First-principles data

r²SCAN+rVV10 predicts that Ta$_2$WS$_6$ (space group C2/m, no. 12) has a resistivity times mean free path along worst axis of 135 ×10⁻¹⁶ Ω m².

r²SCAN gives Sr$_2$Pd$_4$SnAs$_3$ (space group P$\bar{4}$m2, no. 115) an interband ε2 (0.5 eV) of 66, an interband ε2 (0.75 eV) of 41, an interband ε2 (1 eV) of 25, an interband ε2 (1.25 eV) of 23, an interband ε2 (1.5 eV) of 14 and an interband ε2 (2 eV) of 8.1.

r²SCAN+U+rVV10 gives VOBr$_2$ (space group Immm, no. 71) a bulk over shear modulus of 1.45, a longitudinal sound speed of 4.42 km/s, a transverse sound speed of 2.65 km/s, a mean sound speed of 2.93 km/s, a Debye temperature of 317 K and a minimum lattice thermal conductivity of 0.71 W/(m K).

r²SCAN predicts that SrAgAl$_2$Si (space group Imm2, no. 44) has an interband ε2 (0.5 eV) of 11, an interband ε2 (0.75 eV) of 20, an interband ε2 (1 eV) of 13, an interband ε2 (1.25 eV) of 16, an interband ε2 (1.5 eV) of 14 and an interband ε2 (2 eV) of 18.

r²SCAN+rVV10 gives BaWS$_4$ (space group P2$_1$/c, no. 14) an energy above hull of 51 meV/atom, a cohesive energy of 5.08 eV/atom, a density of 4.43 g/cm³ and a formation energy with spin-orbit coupling of -1.247 eV/atom.

r²SCAN predicts that Ba$_3$MgSb$_2$O$_9$ (space group P$\bar{3}$m1, no. 164) has an electron mass (in the ab plane) of 0.26 m_e and an electron mass (along c) of 0.32 m_e.

r²SCAN+rVV10 gives K$_2$P (space group R$\bar{3}$m, no. 166) an energy of formation of -0.41 eV per atom.

r²SCAN gives SrGe$_6$N$_8$ (space group Imm2, no. 44) an elastic constant (C11) of 204 GPa, an elastic constant (C12) of 79.1 GPa, an elastic constant (C13) of 39.7 GPa, an elastic constant (C22) of 228 GPa, an elastic constant (C23) of 64.1 GPa and an elastic constant (C33) of 280 GPa.

r²SCAN predicts that IrPSe (space group P2$_1$/c, no. 14) has a mean Bader basin volume (Ir) of 17.5 Å³, a mean Bader basin volume (P) of 14.6 Å³ and a mean Bader basin volume (Se) of 19.3 Å³.

r²SCAN predicts that ZrTiCuAu (space group P4mm, no. 99) has a nearest neighbours (Cu–Au) of 2.74 Å, a nearest neighbours (Ti–Au) of 2.74 Å and a nearest neighbours (Zr–Cu) of 2.80 Å.

r²SCAN+U gives MnHfTaO$_6$ (space group P4$_2$nm, no. 102) a field gradient Vzz (Mn) of -9.63 ×10²¹ V/m², a field gradient's asymmetry (Mn) of 0.25, a quadrupole coupling size (Mn) of 76.8 MHz, a highest NQR line (Mn) of 22.8 MHz, a field gradient Vzz (Hf) of -18.9 ×10²¹ V/m² and a field gradient's asymmetry (Hf) of 0.13.

r²SCAN+rVV10 shifted to the HSE06 gap gives K$_2$LiSrCl$_5$ (space group Cmc2$_1$, no. 36) a refractive index at 589 nm (along a) of 1.64, a refractive index at 589 nm (along b) of 1.64 and a refractive index at 589 nm (along c) of 1.63.

r²SCAN gives CaAuGa (space group Imm2) a permittivity at 633 nm (ε1) of -2.7 and a permittivity at 633 nm (ε2) of 19.

HSE06 gives Li$_2$LaAtO$_6$ (space group R$\bar{3}$, no. 148) a computed band gap of 3.05 eV.

r²SCAN gives TiMoGa (space group I4/mmm, no. 139) an absorption of a small sphere in water (400 to 700 nm) of 13 μm²/μm³ and an absorption of a small sphere in water (700 to 1350 nm) of 4.1 μm²/μm³.

r²SCAN predicts that LaIn2Ge2 (space group P-3m1) has a field gradient Vzz (La) of 1.49 ×10²¹ V/m², a field gradient's asymmetry (La) of 0.00, a quadrupole coupling size (La) of 7.40 MHz, a highest NQR line (La) of 1.59 MHz, a field gradient Vzz (In) of -1.65 ×10²¹ V/m² and a field gradient's asymmetry (In) of 0.00.